Simulation summary

compound	system	functional	remark	ΔEf of OH adjacent to two trapped electrons at its lowest-energy site (q = -1) [eV]
interstitial H in amorphous InGaZnO4 (cooled at 270 K/ps)	168-atom sample no. 3, Fermi level at the conduction band minimum, against ½H2	HISS	a learned potential made the glass; not checked against measurements; includes a lasting rearrangement of the glass	-0.11